1. ScNiZnAl [Imm2]: DFT-HSE06 calculated band gap 0.00 eV
2. intermetallic Rb3AuSn4 [Pmmn], (100) surface, film 14.1 angstroms in thickness: DFT-HSE06 calculated band gap 0.88 eV
3. Pb5S2SeTe2 [C2/m], (010) surface, film 6.5 angstroms in thickness: DFT-PBEsol calculated band gap 0.00 eV
4. potassium tribromide [P-1]: DFT-HSE06 calculated band gap 2.31 eV
5. Ti8AlSb2 (titanium aluminum antimonide) [C2/m], (110) surface, film 11.8 angstroms in thickness: HISS calculated band gap 0.00 eV
6. ZrSnS2Te2 [Pm], sheet, 5 layers: HSE06+D3(BJ) calculated band gap 0.00 eV
7. LaRuCoB2 [I-4m2], (100) surface, 7.5 Å film: DFT-PBEsol calculated band gap 0.00 eV
8. Ti3MoC4 (titanium molybdenum carbide) [C2/m], (010) surface, film 4.6 angstroms in thickness: DFT-HSE06 calculated band gap 0.00 eV
9. intermetallic Ta4W3Mo4 [C2/m]: DFT-HSE06 calculated band gap 0.00 eV
10. intermetallic Ti3Rh2Pd [P4/mmm]: MS1 calculated band gap 0.00 eV
11. ordered Ta1.5Nb0.5Mn [P4/mmm], (101) surface, film 11.7 angstroms in thickness: DFT-HSE06 calculated band gap 0.00 eV
12. intermetallic Ti6Ta2Mo [P-3]: rev-vdW-DF2 calculated band gap 0.00 eV